With PBE0-D3(BJ), we obtain for the gas-phase reaction ScCp2(NMe2) → ScCp2 + NMe2 a Sc-L bond length in the reactant (L = leaving ligand, bound through N) of 2.038 Å, a total Wiberg-Mayer bond order to the leaving ligand of 0.89, a reciprocal of the compliance constant of the bond that breaks of 220 N/m, a total Bader charge of the departing ligand in the reactant complex of -0.63 e and an electronic dissociation energy to unrelaxed fragments of 345 kJ mol⁻¹.